Simulation summary

compound  symmetry  case  theory  result
Ag2HgPbSTe3  Cm  -  TM  density of states within about 0.2 eV of the Fermi level 0.123 states/eV per atom
CaHf2Ir2  I4/mmm  same cell size and shape as CaNb2Ir2  rSCAN  density of states within about 0.2 eV of the Fermi level 0.659 states/eV per atom
LiMgLaPd2  I-4m2  +0.8% uniaxial strain parallel to [100]  DFT (r2SCAN)  density of states within about 0.2 eV of the Fermi level 0.462 states/eV per atom; energy relative to the unstrained cell 0.243 meV/atom; uniaxial stress, positive in tension 0.507 GPa
Sc3Co2Ga  P4/mmm  -3.6% uniaxial strain parallel to [001]  DFT-PBEsol  density of states within about 0.2 eV of the Fermi level 0.506 states/eV per atom; spin polarisation near the Fermi level 19.22 %; largest spin moment on one atom 0.541 μB; uniaxial stress, positive in tension -3.679 GPa
TiZnAl2  I4/mmm  -  rSCAN  density of states within about 0.2 eV of the Fermi level 0.758 states/eV per atom; mean Fermi velocity 4.122 10⁵ m/s
La2AgC  R-3m  -  HISS  density of states within about 0.2 eV of the Fermi level 0.700 states/eV per atom; mean Fermi velocity 3.476 10⁵ m/s
Pd5Pb  R32  -  LDA (VWN)  density of states within about 0.2 eV of the Fermi level 0.717 states/eV per atom
NiAl4  I4/mmm  -  DFT-PBEsol  density of states within about 0.2 eV of the Fermi level 0.326 states/eV per atom
Ag5Cu  Pmmm  -  SG4  density of states within about 0.2 eV of the Fermi level 0.268 states/eV per atom
Zr2Ta2C3Si  Imm2  -  hybrid DFT (HSE06)  density of states within about 0.2 eV of the Fermi level 0.233 states/eV per atom
MoCuNi2  I4/mmm  -  TM  density of states within about 0.2 eV of the Fermi level 1.133 states/eV per atom; mean Fermi velocity 1.915 10⁵ m/s
Nb2Si  P-62m  -  DFT (LDA)  density of states within about 0.2 eV of the Fermi level 0.939 states/eV per atom